RuSi (No. 221), freestanding nanowire (growth direction [100], diameter 0.93 nm), 16-atom Ru8Si8 repeat unit; RPBE on rescaled r2SCAN geometries (remark: functionals differ widely on its moments; its moments gain little, and may vanish with more k-points); maximum atomic magnetic moment: 0.00 μB
gas-phase reaction B(NMe2)2(OiPr) → B(NMe2)(OiPr) + NMe2; r2SCAN-D4//PBE0-D3(BJ) (remark: not checked against measurements); bond dissociation enthalpy, ΔH_298: 413.8 kJ/mol
Cu (No. 225), substitutional tantalum dopant (Ta_Cu); RPBE + defect scattering theory; Δρ0/c in the dilute limit: 15.2 μΩ cm per at.%
Si0.5Ge0.5(100)-2×1 surface with one hydrogen atom bonded to each end of every dimer, reaction Si-H* + GeH4 → Si-GeH3* + H2, supercell area 1.22 nm², p_gas = 10 Pa; transition-state theory on HSE06-D3(BJ)//r2SCAN+rVV10 (remark: r2SCAN+rVV10 missed its lab check on sticking probabilities; one random arrangement of the alloy; other bonds change too; with estimated vibrations); common logarithm of the net per-site reaction rate in s⁻¹ at 150 °C, competition from other reactions ignored: -21.3; common logarithm of the net per-site reaction rate in s⁻¹ at 250 °C, competition from other reactions ignored: -16.7; common logarithm of the net per-site reaction rate in s⁻¹ at 350 °C, competition from other reactions ignored: -13.6; common logarithm of the net per-site reaction rate in s⁻¹ at 450 °C, competition from other reactions ignored: -11.3
diamond cubic Si (Fd-3m), Al on Si's site next to interstitial Li, charge 0, atom: Si with 3 Si at 2.34 Å and 1 Al at 2.37 Å, 2.4 Å from the defect; r2SCAN ΔSCF (remark: such values missed their lab check; one k-point can split like atoms by about 0.3 eV; the frozen core may make Si's shifts 10 to 20% too large); Si 2p core-level binding energy shift from the defect-free crystal: -0.53 eV; Si 2p initial-state CLS vs. defect-free bulk: -0.53 eV; ΔEB(Si 2p) due to final-state effects (vs. the pristine host): 0.00 eV
isolated slab with 8 metal-atom layers built from bulk ferroelectric Pca21 ZrO2 in the (011) orientation, c as the polar axis, biaxial strain of +3%, no adsorbates, positive and negative faces defined by the unrelaxed slab's polarization; r2SCAN+rVV10 (remark: not checked against measurements); σxx of the identically strained bulk (x ∥ 5.43 Å in-plane lattice vector, tensile > 0): 9.44 GPa; bulk stress σyy at the same strain (y in-plane and perpendicular to the 5.43 Å cell edge, tension positive): 8.46 GPa; bulk shear stress magnitude τ at the same strain (in-plane, along the 5.43 Å cell edge): 0.01 GPa
bare W(110) surface, surface W atom (bonded to 10 W, and to N and Hf of the adsorbate; 0.1 Å above the adsorbate-free surface's top heavy atom) beside the adsorbed product of the step Hf(NMe2)4 → Hf(NMe2)3* + NMe2*, at a coverage of 0.88/nm²; r2SCAN+rVV10 (remark: the product may have lower forms); shortest W–W bond: 2.70 Å; longest W–W bond length: 3.25 Å; distance from surface W to the bonded N atom of the adsorbate: 2.28 Å; distance from surface W to the bonded Hf atom of the adsorbate: 3.50 Å
PtAl (No. 198), Pt_Al-V_Al pair; RPBE (remark: not checked against measurements); pair binding energy for Al vacancy and Pt on Al's site (positive = bound): 0.27 eV
gaseous AsH2I, name: iodoarsine; B2GP-PLYP-D3(BJ)//ωB97X-D3(BJ) (remark: not checked against measurements; probably a little low, as the bonds to iodine come out too short); electron affinity at the fixed neutral geometry: 0.20 eV; anion vertical electron detachment energy (VEDE): 2.16 eV
fcc Rh Σ9 (221)[1-10] symmetrical tilt grain boundary with W impurity, solute replacing Rh at 0.6 Å from the GB plane, coverage of 1 atom per 0.87 nm²; r²SCAN (remark: this method missed its lab check); energy of the segregated solute minus that of the solute on a substitutional site in bulk Rh: 0.14 eV
4H-SiC (P63mc), Hg on Si's site, on the hexagonal site of Si, net spin 2 μB at charge 0 and 1 μB at charge -1; DD-r2SCAN (remark: such values missed their lab check); Eem for electron capture at q = 0 (vertical, if radiative): 1.97 eV; vertical photoionization energy for electron emission from charge state -1: 2.56 eV; vertical photoluminescence energy for hole capture at charge -1: 0.94 eV; vertical valence-band-to-defect transition energy, initial charge 0: 1.54 eV
dicobalt hexacarbonyl tert-butylacetylene adsorbed on bare anatase TiO2(101), non-dissociative adsorption, θ = 0.52 nm⁻²; HSE06-D3//r2SCAN+rVV10 (remark: not checked against measurements); ΔE_ads (negative means binding): -1.41 eV